Relaxed structures from a DFT study of Zn at the coincidence interface of Cu(111) with Al-terminated α-Al2O3(0001)

They can include metastable forms and reference structures, such as a clean host or a free molecule. Learned potentials proposed many of the starting structures, and made any amorphous part.

A periodic cell (Al32Cu94O48Zn), relaxed in r2SCAN with the first 29 atoms held:
175
Lattice="8.8491 2.1896 0 -6.3208 6.5688 0 0 0 25.072" pbc="T T T"
O 0.329 1.472 20.946
O -5.209 5.547 20.946
O 1.09 8.306 20.946
O -2.054 2.278 20.986
O 4.766 2.576 20.965
O 2.378 3.343 20.965
O -0.176 3.919 20.971
O -2.837 4.761 20.971
O 4.236 5.027 20.965
O 1.584 5.838 20.986
O -0.777 6.645 20.971
O -3.319 7.209 20.986
Al 1.89 1.812 21.514
Al 6.335 2.918 21.514
Al -1.263 5.108 21.515
Al 3.155 6.215 21.514
Cu -2.489 2.88 23.58
Cu 0.013 2.957 23.582
Cu -3.765 5.079 23.582
Cu 1.279 5.161 23.58
Cu -2.58 7.284 23.58
Cu -0.038 7.289 23.582
Cu 2.517 2.939 23.73
Cu 5.046 2.898 23.73
Cu 3.817 5.109 23.73
Cu 1.235 0.764 23.788
Cu 7.571 2.875 23.788
Cu 2.574 7.307 23.788
Cu -1.263 5.108 23.91
Cu -1.247 2.213 0.645
Cu -3.773 6.542 0.645
Cu 1.239 6.564 0.646
Cu 1.251 2.204 0.687
Cu 3.78 2.18 0.659
Cu 6.317 2.163 0.687
Cu -2.556 4.339 0.684
Cu 0.05 4.369 0.683
Cu 2.535 4.393 0.659
Cu 5.073 4.365 0.659
Cu -6.318 6.566 0.728
Cu -1.278 6.61 0.684
Cu 3.819 6.572 0.686
Cu 2.526 1.445 2.715
Cu 0.003 1.458 2.741
Cu 5.052 1.462 2.742
Cu -1.257 3.647 2.719
Cu 1.281 3.644 2.74
Cu 3.797 3.642 2.717
Cu 6.333 3.64 2.714
Cu -5.048 5.829 2.74
Cu -2.522 5.826 2.72
Cu -0.002 5.832 2.721
Cu 2.529 5.839 2.714
Cu 5.055 5.82 2.74
Cu 1.263 8.018 2.741
Cu 1.267 0.718 4.797
Cu -2.52 2.907 4.784
Cu 0 2.912 4.784
Cu 2.534 2.91 4.787
Cu 5.059 2.912 4.79
Cu 7.587 2.912 4.8
Cu -3.789 5.101 4.786
Cu -1.261 5.1 4.79
Cu 1.268 5.106 4.785
Cu 3.794 5.096 4.788
Cu -2.533 7.285 4.787
Cu 0.002 7.286 4.79
Cu 2.528 7.287 4.798
Cu 1.263 2.179 6.84
Cu 3.78 2.176 6.849
Cu -2.532 4.373 6.837
Cu 0.001 4.365 6.838
Cu 2.537 4.379 6.849
Cu 5.07 4.357 6.848
Cu -1.262 6.558 6.844
Cu 3.796 6.557 6.845
Cu -1.263 2.179 6.87
Cu 6.324 2.175 6.85
Cu -3.795 6.558 6.872
Cu 1.265 6.557 6.874
Cu 2.528 8.742 6.859
Cu 0.011 1.427 8.909
Cu 5.025 1.458 8.877
Cu 3.798 3.636 8.892
Cu -1.296 3.656 8.9
Cu 1.292 3.657 8.871
Cu -5.071 5.816 8.921
Cu -2.504 5.842 8.91
Cu 0 5.793 8.91
Cu 5.066 5.791 8.875
Cu 1.271 8.026 8.93
Cu 2.507 1.44 8.952
Cu 6.342 3.617 8.961
Cu 2.537 5.844 8.953
Zn 0.064 2.964 10.846
Cu -3.768 5.002 10.828
Cu -0.087 7.305 10.825
Cu 2.529 2.933 10.963
Cu 5.047 2.871 10.975
Cu 3.827 5.096 10.965
Cu 1.254 0.671 11.076
Cu -2.53 2.877 11.085
Cu 7.614 2.88 11.107
Cu -1.278 5.112 11.075
Cu 1.287 5.127 11.084
Cu -2.551 7.289 11.076
Cu 2.526 7.309 11.089
Cu -3.787 6.055 12.846
Cu 0.823 6.822 12.849
Cu -0.841 2.435 12.864
Cu 3.795 3.646 12.863
Al 4.447 1.1 13.642
Al 5.666 5.488 13.644
Al 2.53 8.752 13.637
Al 1.265 4.359 13.652
O 3.372 2.268 14.346
O 0.755 2.847 14.304
O 5.2 3.971 14.35
O -4.234 4.489 14.309
O -0.316 7.988 14.307
O -1.059 1.154 14.378
O -1.628 3.611 14.357
O 2.814 4.703 14.352
O 0.21 5.541 14.357
O -2.376 6.166 14.353
O -4.782 6.907 14.368
O 2.054 7.253 14.373
Al 1.892 1.837 15.291
Al 6.312 2.905 15.295
Al -1.264 5.106 15.297
Al 3.175 6.2 15.296
Al -0.637 2.551 15.634
Al 3.794 3.648 15.633
Al -3.79 5.843 15.629
Al 0.636 6.928 15.631
O 2.878 0.808 16.547
O 0.521 1.488 16.546
O 7.299 1.892 16.548
O 4.944 2.573 16.542
O 2.286 3.188 16.54
O -0.282 4.085 16.545
O 6.71 4.275 16.55
O -2.64 4.769 16.545
O 4.149 5.182 16.544
O 1.791 5.86 16.549
O -0.87 6.468 16.545
O 3.559 7.562 16.547
Al -3.158 3.283 17.464
Al 1.264 4.379 17.464
Al -1.897 7.66 17.463
Al 2.529 8.757 17.455
Al 1.897 1.824 17.905
Al 6.321 2.918 17.907
Al -1.263 5.108 17.908
Al 3.162 6.202 17.907
O -0.975 1.038 18.758
O 3.45 2.13 18.766
O 0.854 3.017 18.759
O -1.776 3.611 18.767
O 5.279 4.11 18.767
O -4.132 4.32 18.76
O 2.65 4.704 18.767
O 0.29 5.413 18.768
O -2.304 6.3 18.767
O -4.932 6.894 18.758
O 2.118 7.392 18.758
O -0.511 7.986 18.76
Al -0.634 2.554 19.801
Al 3.793 3.648 19.81
Al -3.79 5.84 19.801
Al 0.635 6.93 19.801
Al 4.432 1.1 20.039
Al 1.266 4.37 20.039
Al 5.681 5.476 20.039
Al -6.32 6.568 20.024

A slab (Al32Cu94O48Zn), relaxed in r2SCAN with the first 29 atoms held:
175
Lattice="8.8491 2.1896 0 -6.3208 6.5688 0 0 0 36.88" pbc="T T F"
O 0.33 1.472 13.375
O -2.054 2.278 13.415
O 4.767 2.576 13.393
O 2.378 3.343 13.393
O -0.175 3.919 13.4
O -2.837 4.761 13.4
O 4.237 5.027 13.393
O -5.208 5.547 13.375
O 1.584 5.838 13.415
O -0.777 6.645 13.4
O -3.318 7.209 13.415
O 1.09 8.306 13.375
Al 1.89 1.812 13.943
Al 6.336 2.918 13.943
Al -1.263 5.108 13.944
Al 3.155 6.215 13.943
Cu -2.489 2.88 16.008
Cu 0.013 2.957 16.011
Cu -3.764 5.079 16.011
Cu 1.28 5.161 16.008
Cu -2.579 7.284 16.008
Cu -0.038 7.289 16.011
Cu 1.235 0.764 16.216
Cu 2.517 2.939 16.158
Cu 5.047 2.898 16.158
Cu 7.571 2.875 16.216
Cu 3.818 5.109 16.158
Cu 2.575 7.307 16.216
Cu -1.263 5.108 16.338
Al -3.159 3.283 6.5
Al 1.266 4.379 6.5
Al -6.319 6.568 6.5
Al -1.895 7.663 6.5
O -1.109 1.205 6.766
O 3.316 2.299 6.766
O 0.777 2.815 6.767
O -1.56 3.643 6.768
O 5.201 3.909 6.766
O -4.268 4.489 6.766
O 2.864 4.737 6.766
O 0.155 5.583 6.768
O -2.383 6.099 6.768
O -4.721 6.927 6.766
O 2.041 7.194 6.766
O -0.297 8.021 6.767
Al 1.898 1.824 7.718
Al 6.322 2.919 7.718
Al -1.263 5.108 7.72
Al 3.162 6.203 7.718
Al -0.631 2.554 7.954
Al 3.794 3.649 7.955
Al -3.791 5.838 7.954
Al 0.633 6.933 7.954
O 2.886 0.793 8.974
O 0.511 1.485 8.972
O 7.309 1.888 8.972
O 4.935 2.58 8.975
O 2.298 3.195 8.975
O -0.276 4.077 8.976
O 6.721 4.29 8.974
O -2.649 4.77 8.976
O 4.149 5.171 8.975
O 1.775 5.863 8.974
O -0.863 6.478 8.976
O 3.561 7.573 8.972
Al -3.159 3.284 9.879
Al 1.265 4.378 9.879
Al -6.319 6.568 9.873
Al -1.894 7.663 9.879
Al 1.899 1.825 10.303
Al 6.32 2.919 10.303
Al -1.263 5.108 10.306
Al 3.163 6.201 10.303
O -0.982 1.035 11.194
O 3.445 2.126 11.203
O 0.86 3.013 11.196
O -1.775 3.619 11.204
O 5.287 4.108 11.203
O -4.139 4.317 11.196
O 2.65 4.712 11.203
O 0.284 5.409 11.204
O -2.297 6.297 11.204
O -4.931 6.902 11.194
O 2.124 7.388 11.194
O -0.51 7.995 11.196
Al -0.633 2.554 12.204
Al 3.794 3.649 12.213
Al -3.79 5.84 12.204
Al 0.635 6.931 12.204
Al -6.319 6.568 12.437
Al 4.432 1.099 12.451
Al 1.267 4.37 12.451
Al 5.683 5.476 12.451
Cu -1.248 2.214 18.144
Cu -3.773 6.541 18.142
Cu 1.237 6.564 18.142
Cu 1.25 2.204 18.185
Cu 3.779 2.18 18.159
Cu 6.317 2.164 18.186
Cu -2.556 4.34 18.185
Cu 0.049 4.369 18.184
Cu 2.534 4.395 18.159
Cu 5.073 4.364 18.159
Cu -6.318 6.567 18.234
Cu -1.278 6.609 18.187
Cu 3.817 6.573 18.185
Cu 2.525 1.443 20.215
Cu 0.001 1.461 20.247
Cu 5.051 1.463 20.244
Cu -1.259 3.647 20.226
Cu 1.28 3.643 20.241
Cu 3.795 3.642 20.221
Cu 6.333 3.642 20.216
Cu -5.047 5.83 20.245
Cu -2.524 5.826 20.225
Cu -0.003 5.831 20.224
Cu 2.525 5.84 20.216
Cu 5.053 5.819 20.24
Cu 1.261 8.015 20.244
Cu 1.264 0.722 22.304
Cu -2.526 2.909 22.292
Cu 0.002 2.919 22.295
Cu 2.531 2.906 22.291
Cu 5.059 2.917 22.294
Cu 7.585 2.91 22.301
Cu -3.788 5.096 22.294
Cu -1.264 5.101 22.304
Cu 1.263 5.106 22.294
Cu 3.786 5.1 22.291
Cu -2.533 7.286 22.292
Cu -0.004 7.287 22.294
Cu 2.528 7.29 22.303
Cu -1.26 2.182 24.36
Cu 1.259 2.185 24.359
Cu 3.792 2.18 24.351
Cu 6.318 2.175 24.356
Cu -2.529 4.367 24.364
Cu 0.001 4.374 24.369
Cu 2.523 4.367 24.355
Cu 5.05 4.374 24.355
Cu -3.797 6.55 24.361
Cu -1.27 6.561 24.365
Cu 1.259 6.566 24.367
Cu 3.793 6.56 24.36
Cu 2.526 8.75 24.372
Cu -0.001 1.446 26.438
Cu 2.524 1.438 26.393
Cu 5.054 1.444 26.424
Cu -1.259 3.632 26.425
Cu 1.256 3.633 26.43
Cu 3.787 3.632 26.415
Cu 6.316 3.634 26.398
Cu -5.066 5.822 26.439
Cu -2.534 5.821 26.423
Cu -0.003 5.836 26.425
Cu 2.527 5.824 26.406
Cu 5.057 5.832 26.423
Cu 1.26 8.021 26.439
Cu 2.487 2.905 28.445
Cu 3.837 5.108 28.447
Cu 1.244 0.703 28.492
Cu -2.509 2.937 28.459
Cu -0.018 2.894 28.52
Cu 5.062 2.858 28.453
Cu 7.591 2.901 28.499
Cu -3.795 5.114 28.506
Cu -1.263 5.093 28.466
Cu 1.232 5.095 28.466
Cu -2.516 7.252 28.464
Cu 0.012 7.273 28.509
Cu 2.518 7.298 28.5
Cu 2.592 1.493 30.339
Cu 6.22 3.693 30.338
Cu 3.79 3.609 30.392
Zn 2.582 5.756 30.415

A slab (Al32Cu95O48Zn), relaxed in r2SCAN with the first 29 atoms held:
176
Lattice="8.8491 2.1896 0 -6.3208 6.5688 0 0 0 36.88" pbc="T T F"
O 0.33 1.472 13.375
O -2.054 2.278 13.415
O 4.767 2.576 13.393
O 2.378 3.343 13.393
O -0.175 3.919 13.4
O -2.837 4.761 13.4
O 4.237 5.027 13.393
O -5.208 5.547 13.375
O 1.584 5.838 13.415
O -0.777 6.645 13.4
O -3.318 7.209 13.415
O 1.09 8.306 13.375
Al 1.89 1.812 13.943
Al 6.336 2.918 13.943
Al -1.263 5.108 13.944
Al 3.155 6.215 13.943
Cu -2.489 2.88 16.008
Cu 0.013 2.957 16.011
Cu -3.764 5.079 16.011
Cu 1.28 5.161 16.008
Cu -2.579 7.284 16.008
Cu -0.038 7.289 16.011
Cu 1.235 0.764 16.216
Cu 2.517 2.939 16.158
Cu 5.047 2.898 16.158
Cu 7.571 2.875 16.216
Cu 3.818 5.109 16.158
Cu 2.575 7.307 16.216
Cu -1.263 5.108 16.338
Al -3.159 3.283 6.501
Al 1.266 4.379 6.501
Al -6.319 6.568 6.501
Al -1.895 7.663 6.501
O -1.109 1.205 6.766
O 3.316 2.3 6.767
O 0.777 2.815 6.767
O -1.56 3.643 6.768
O 5.201 3.91 6.767
O -4.268 4.488 6.767
O 2.864 4.737 6.767
O 0.155 5.583 6.768
O -2.383 6.099 6.768
O -4.721 6.927 6.766
O 2.041 7.194 6.766
O -0.297 8.021 6.767
Al 1.898 1.824 7.718
Al 6.322 2.919 7.718
Al -1.263 5.108 7.72
Al 3.162 6.203 7.718
Al -0.631 2.554 7.955
Al 3.794 3.649 7.955
Al -3.791 5.838 7.955
Al 0.633 6.933 7.955
O 2.886 0.793 8.975
O 0.512 1.485 8.972
O 7.309 1.888 8.972
O 4.935 2.58 8.975
O 2.298 3.195 8.975
O -0.276 4.077 8.976
O 6.721 4.29 8.974
O -2.649 4.77 8.976
O 4.149 5.171 8.975
O 1.775 5.863 8.974
O -0.863 6.478 8.976
O 3.561 7.573 8.972
Al -3.159 3.284 9.879
Al 1.265 4.378 9.879
Al -6.319 6.568 9.873
Al -1.894 7.663 9.879
Al 1.899 1.825 10.303
Al 6.321 2.919 10.303
Al -1.263 5.108 10.306
Al 3.162 6.201 10.303
O -0.982 1.035 11.194
O 3.445 2.126 11.204
O 0.86 3.013 11.196
O -1.775 3.619 11.205
O 5.287 4.108 11.203
O -4.139 4.317 11.196
O 2.65 4.712 11.204
O 0.284 5.409 11.205
O -2.297 6.297 11.205
O -4.931 6.902 11.194
O 2.124 7.389 11.194
O -0.509 7.995 11.196
Al -0.633 2.554 12.204
Al 3.794 3.649 12.213
Al -3.79 5.84 12.204
Al 0.634 6.931 12.204
Al -6.319 6.568 12.437
Al 4.433 1.099 12.451
Al 1.266 4.37 12.451
Al 5.683 5.476 12.451
Cu -1.25 2.212 18.143
Cu -3.775 6.538 18.142
Cu 1.236 6.561 18.142
Cu 1.249 2.202 18.184
Cu 3.777 2.178 18.159
Cu 6.315 2.161 18.186
Cu -2.558 4.338 18.184
Cu 0.048 4.367 18.184
Cu 2.532 4.392 18.16
Cu 5.071 4.362 18.159
Cu -1.28 6.607 18.187
Cu 3.816 6.57 18.186
Cu 2.528 8.753 18.233
Cu 2.521 1.438 20.214
Cu -0.001 1.456 20.245
Cu 5.046 1.458 20.245
Cu -1.261 3.643 20.224
Cu 1.275 3.639 20.243
Cu 3.792 3.637 20.22
Cu 6.329 3.638 20.215
Cu -5.052 5.825 20.246
Cu -2.528 5.821 20.225
Cu -0.006 5.828 20.225
Cu 2.522 5.836 20.217
Cu 5.05 5.815 20.241
Cu 1.257 8.01 20.245
Cu 1.258 0.715 22.307
Cu -2.53 2.902 22.29
Cu -0.005 2.912 22.297
Cu 2.527 2.899 22.29
Cu 5.053 2.91 22.295
Cu 7.581 2.905 22.299
Cu -3.795 5.089 22.292
Cu -1.268 5.095 22.302
Cu 1.256 5.099 22.294
Cu 3.782 5.093 22.291
Cu -2.54 7.279 22.293
Cu -0.011 7.281 22.297
Cu 2.522 7.282 22.304
Cu -1.268 2.173 24.363
Cu 1.251 2.175 24.358
Cu 3.786 2.171 24.352
Cu 6.312 2.17 24.358
Cu -2.536 4.359 24.358
Cu -0.009 4.365 24.37
Cu 2.517 4.358 24.35
Cu 5.048 4.366 24.354
Cu -3.804 6.536 24.362
Cu 3.784 6.548 24.361
Cu -1.281 6.552 24.368
Cu 1.249 6.557 24.367
Cu 2.516 8.74 24.373
Cu -0.009 1.436 26.445
Cu 2.515 1.419 26.383
Cu 5.047 1.437 26.428
Cu -1.271 3.622 26.428
Cu 1.246 3.626 26.425
Cu 3.786 3.63 26.41
Cu 6.311 3.627 26.407
Cu -5.074 5.809 26.434
Cu -2.542 5.801 26.434
Cu -0.02 5.826 26.428
Cu 2.511 5.811 26.408
Cu 5.051 5.824 26.419
Cu 1.249 8.009 26.439
Cu 2.518 2.857 28.393
Cu 3.823 5.114 28.45
Cu 1.24 0.681 28.502
Cu -2.535 2.925 28.462
Cu -0.05 2.878 28.537
Cu 5.046 2.855 28.472
Cu 7.578 2.885 28.498
Cu -3.809 5.103 28.529
Cu -1.276 5.078 28.497
Cu 1.211 5.11 28.471
Cu -2.52 7.23 28.469
Cu -0.001 7.273 28.516
Cu 2.515 7.29 28.49
Cu 6.225 3.692 30.346
Cu 2.574 1.507 30.366
Cu 3.789 3.639 30.433
Cu 2.554 5.765 30.376
Zn 1.308 3.633 30.463

A slab (Al32Cu94O48Zn), relaxed in r2SCAN with the first 29 atoms held:
175
Lattice="8.8491 2.1896 0 -6.3208 6.5688 0 0 0 36.88" pbc="T T F"
O 0.33 1.472 13.375
O -2.054 2.278 13.415
O 4.767 2.576 13.393
O 2.378 3.343 13.393
O -0.175 3.919 13.4
O -2.837 4.761 13.4
O 4.237 5.027 13.393
O -5.208 5.547 13.375
O 1.584 5.838 13.415
O -0.777 6.645 13.4
O -3.318 7.209 13.415
O 1.09 8.306 13.375
Al 1.89 1.812 13.943
Al 6.336 2.918 13.943
Al -1.263 5.108 13.944
Al 3.155 6.215 13.943
Cu -2.489 2.88 16.008
Cu 0.013 2.957 16.011
Cu -3.764 5.079 16.011
Cu 1.28 5.161 16.008
Cu -2.579 7.284 16.008
Cu -0.038 7.289 16.011
Cu 1.235 0.764 16.216
Cu 2.517 2.939 16.158
Cu 5.047 2.898 16.158
Cu 7.571 2.875 16.216
Cu 3.818 5.109 16.158
Cu 2.575 7.307 16.216
Cu -1.263 5.108 16.338
Al -3.159 3.283 6.499
Al 1.266 4.379 6.499
Al -6.319 6.568 6.5
Al -1.895 7.663 6.499
O -1.109 1.205 6.764
O 3.316 2.3 6.765
O 0.777 2.816 6.765
O -1.56 3.643 6.766
O 5.201 3.909 6.765
O -4.268 4.489 6.765
O 2.865 4.737 6.765
O 0.155 5.583 6.766
O -2.383 6.099 6.766
O -4.72 6.927 6.764
O 2.041 7.193 6.764
O -0.297 8.021 6.765
Al 1.898 1.824 7.716
Al 6.322 2.919 7.716
Al -1.263 5.108 7.719
Al 3.162 6.203 7.716
Al -0.631 2.554 7.953
Al 3.794 3.649 7.953
Al -3.791 5.838 7.953
Al 0.633 6.933 7.953
O 2.886 0.793 8.973
O 0.511 1.485 8.97
O 7.309 1.888 8.97
O 4.935 2.58 8.974
O 2.298 3.195 8.974
O -0.276 4.077 8.975
O 6.721 4.29 8.973
O -2.649 4.77 8.975
O 4.149 5.171 8.973
O 1.775 5.863 8.973
O -0.863 6.478 8.975
O 3.561 7.573 8.97
Al -3.159 3.284 9.878
Al 1.265 4.378 9.878
Al -6.319 6.568 9.872
Al -1.894 7.663 9.878
Al 1.899 1.825 10.302
Al 6.321 2.919 10.302
Al -1.263 5.108 10.305
Al 3.162 6.201 10.302
O -0.982 1.035 11.193
O 3.445 2.126 11.203
O 0.86 3.013 11.195
O -1.775 3.619 11.204
O 5.287 4.108 11.203
O -4.139 4.317 11.195
O 2.65 4.712 11.203
O 0.284 5.409 11.204
O -2.297 6.297 11.204
O -4.931 6.902 11.193
O 2.124 7.388 11.193
O -0.51 7.995 11.195
Al -0.633 2.554 12.203
Al 3.794 3.649 12.213
Al -3.79 5.84 12.204
Al 0.635 6.931 12.204
Al -6.319 6.568 12.437
Al 4.433 1.099 12.451
Al 1.267 4.37 12.451
Al 5.683 5.476 12.451
Cu -1.248 2.21 18.143
Cu -3.774 6.537 18.142
Cu 1.237 6.561 18.143
Cu 1.249 2.2 18.184
Cu 3.778 2.177 18.157
Cu 6.316 2.16 18.183
Cu -2.557 4.335 18.183
Cu 0.048 4.366 18.184
Cu 2.533 4.391 18.159
Cu 5.072 4.361 18.16
Cu -1.28 6.606 18.186
Cu 3.817 6.569 18.185
Cu 2.53 8.752 18.235
Cu 2.523 1.437 20.214
Cu 0 1.454 20.247
Cu 5.049 1.456 20.241
Cu -1.258 3.64 20.222
Cu 1.278 3.636 20.239
Cu 3.793 3.636 20.219
Cu 6.334 3.633 20.213
Cu -5.047 5.821 20.248
Cu -2.527 5.817 20.223
Cu -0.006 5.827 20.224
Cu 2.525 5.835 20.216
Cu 5.052 5.814 20.243
Cu 1.259 8.009 20.244
Cu 1.263 0.709 22.307
Cu -2.524 2.897 22.284
Cu 0.001 2.906 22.297
Cu 2.529 2.898 22.29
Cu 5.058 2.906 22.286
Cu 7.586 2.898 22.304
Cu -3.79 5.086 22.305
Cu -1.268 5.088 22.298
Cu 1.262 5.095 22.285
Cu 3.786 5.091 22.291
Cu -2.538 7.274 22.287
Cu -0.009 7.276 22.295
Cu 2.526 7.281 22.306
Cu 3.79 2.164 24.337
Cu 5.055 4.359 24.345
Cu -1.259 2.167 24.36
Cu 1.26 2.167 24.359
Cu 6.316 2.163 24.351
Cu -2.53 4.346 24.366
Cu -0.004 4.361 24.356
Cu 2.522 4.361 24.351
Cu -3.802 6.538 24.378
Cu -1.279 6.542 24.358
Cu 1.253 6.549 24.361
Cu 3.788 6.547 24.367
Cu 2.527 8.734 24.389
Cu 0.01 1.433 26.448
Cu 2.526 1.425 26.41
Cu 5.045 1.423 26.4
Cu -1.259 3.613 26.424
Cu 1.259 3.627 26.404
Cu 3.785 3.618 26.392
Cu 6.327 3.619 26.396
Cu -2.539 5.794 26.427
Cu -0.015 5.814 26.419
Cu 2.512 5.822 26.415
Cu 5.051 5.801 26.42
Cu 1.252 8 26.436
Cu -5.066 5.8 26.471
Cu 2.474 2.861 28.436
Cu 5.067 2.877 28.391
Cu 3.774 5.129 28.435
Cu -2.501 2.895 28.475
Cu -0.002 2.904 28.5
Cu 7.617 2.896 28.494
Cu -3.787 5.046 28.516
Cu -1.271 5.063 28.474
Cu 1.228 5.088 28.466
Cu -2.534 7.217 28.479
Cu -0.011 7.234 28.49
Cu 2.493 7.263 28.548
Zn 1.276 0.676 28.672
Cu 2.553 4.32 30.334
Cu 3.796 2.204 30.355
Cu 6.249 2.205 30.354
Cu 5.005 4.314 30.356

A slab (Al32Cu94O48Zn), relaxed in r2SCAN with the first 29 atoms held:
175
Lattice="8.8491 2.1896 0 -6.3208 6.5688 0 0 0 36.88" pbc="T T F"
O 0.33 1.472 13.375
O -2.054 2.278 13.415
O 4.767 2.576 13.393
O 2.378 3.343 13.393
O -0.175 3.919 13.4
O -2.837 4.761 13.4
O 4.237 5.027 13.393
O -5.208 5.547 13.375
O 1.584 5.838 13.415
O -0.777 6.645 13.4
O -3.318 7.209 13.415
O 1.09 8.306 13.375
Al 1.89 1.812 13.943
Al 6.336 2.918 13.943
Al -1.263 5.108 13.944
Al 3.155 6.215 13.943
Cu -2.489 2.88 16.008
Cu 0.013 2.957 16.011
Cu -3.764 5.079 16.011
Cu 1.28 5.161 16.008
Cu -2.579 7.284 16.008
Cu -0.038 7.289 16.011
Cu 1.235 0.764 16.216
Cu 2.517 2.939 16.158
Cu 5.047 2.898 16.158
Cu 7.571 2.875 16.216
Cu 3.818 5.109 16.158
Cu 2.575 7.307 16.216
Cu -1.263 5.108 16.338
Al -3.159 3.283 6.5
Al 1.266 4.379 6.5
Al -6.319 6.568 6.499
Al -1.895 7.663 6.5
O -1.108 1.205 6.766
O 3.316 2.299 6.766
O 0.777 2.815 6.766
O -1.56 3.643 6.767
O 5.201 3.909 6.766
O -4.268 4.489 6.766
O 2.864 4.737 6.766
O 0.155 5.583 6.767
O -2.383 6.099 6.767
O -4.721 6.927 6.766
O 2.041 7.194 6.766
O -0.297 8.021 6.766
Al 1.898 1.824 7.717
Al 6.322 2.919 7.717
Al -1.263 5.108 7.72
Al 3.162 6.203 7.717
Al -0.631 2.554 7.954
Al 3.794 3.649 7.954
Al -3.791 5.838 7.954
Al 0.633 6.933 7.954
O 2.886 0.793 8.974
O 0.511 1.485 8.972
O 7.309 1.888 8.972
O 4.935 2.58 8.975
O 2.298 3.195 8.975
O -0.276 4.077 8.976
O 6.721 4.29 8.974
O -2.649 4.77 8.976
O 4.149 5.171 8.975
O 1.775 5.863 8.974
O -0.863 6.478 8.976
O 3.562 7.573 8.972
Al -3.159 3.284 9.879
Al 1.265 4.378 9.878
Al -6.319 6.568 9.872
Al -1.894 7.663 9.879
Al 1.899 1.825 10.303
Al 6.32 2.919 10.303
Al -1.263 5.108 10.305
Al 3.163 6.201 10.303
O -0.982 1.035 11.194
O 3.445 2.126 11.203
O 0.86 3.013 11.196
O -1.775 3.619 11.204
O 5.287 4.108 11.203
O -4.139 4.317 11.196
O 2.65 4.712 11.203
O 0.284 5.409 11.204
O -2.297 6.297 11.204
O -4.931 6.902 11.194
O 2.124 7.388 11.194
O -0.51 7.995 11.196
Al -0.633 2.554 12.204
Al 3.794 3.649 12.213
Al -3.79 5.84 12.204
Al 0.635 6.931 12.204
Al -6.319 6.568 12.437
Al 4.432 1.099 12.451
Al 1.267 4.37 12.451
Al 5.683 5.476 12.451
Cu -1.249 2.212 18.143
Cu -3.774 6.538 18.142
Cu 1.236 6.562 18.143
Cu 1.249 2.202 18.186
Cu 3.778 2.179 18.158
Cu 6.317 2.162 18.185
Cu -2.557 4.338 18.184
Cu 0.049 4.367 18.185
Cu 2.533 4.392 18.159
Cu 5.071 4.362 18.159
Cu -1.279 6.608 18.186
Cu 3.817 6.57 18.186
Cu 2.53 8.754 18.234
Cu 2.524 1.439 20.213
Cu -0.001 1.457 20.246
Cu 5.049 1.459 20.242
Cu -1.26 3.643 20.225
Cu 1.278 3.64 20.242
Cu 3.793 3.638 20.222
Cu 6.332 3.639 20.215
Cu -5.048 5.826 20.245
Cu -2.525 5.822 20.225
Cu -0.005 5.829 20.226
Cu 2.523 5.836 20.214
Cu 5.052 5.816 20.241
Cu 1.259 8.012 20.245
Cu 1.262 0.717 22.303
Cu -2.526 2.903 22.292
Cu -0.001 2.912 22.297
Cu 2.529 2.899 22.292
Cu 5.057 2.911 22.291
Cu 7.583 2.907 22.303
Cu -3.791 5.092 22.293
Cu -1.266 5.094 22.303
Cu 1.26 5.1 22.293
Cu 3.784 5.095 22.289
Cu -2.535 7.281 22.291
Cu -0.008 7.282 22.295
Cu 2.526 7.283 22.3
Cu 2.522 4.36 24.349
Cu -1.261 2.175 24.366
Cu 1.256 2.176 24.362
Cu 3.792 2.173 24.351
Cu 6.315 2.169 24.358
Cu -2.534 4.361 24.361
Cu -0.003 4.365 24.37
Cu 5.05 4.367 24.351
Cu -3.8 6.546 24.363
Cu -1.274 6.552 24.365
Cu 1.255 6.559 24.363
Cu 3.792 6.553 24.36
Cu 2.523 8.74 24.368
Cu -0.002 1.437 26.443
Cu 2.523 1.438 26.399
Cu 5.055 1.434 26.423
Cu -1.266 3.623 26.424
Cu 1.255 3.627 26.429
Cu 3.785 3.627 26.412
Cu 6.313 3.626 26.402
Cu -5.066 5.816 26.438
Cu -2.541 5.809 26.422
Cu -0.006 5.826 26.426
Cu 2.521 5.817 26.398
Cu 5.054 5.821 26.426
Cu 1.259 8.012 26.437
Cu 3.816 5.111 28.442
Cu 1.256 0.689 28.506
Cu 5.051 2.846 28.453
Cu -2.525 2.922 28.47
Cu 2.487 2.908 28.454
Cu 7.588 2.879 28.502
Cu -3.799 5.101 28.514
Cu -1.273 5.088 28.467
Cu 1.229 5.091 28.473
Cu -2.514 7.237 28.454
Cu 0.013 7.263 28.513
Cu 2.522 7.289 28.49
Zn -0.027 2.879 28.672
Cu 2.637 1.5 30.34
Cu 6.224 3.663 30.342
Cu 2.556 5.736 30.339
Cu 3.792 3.643 30.383
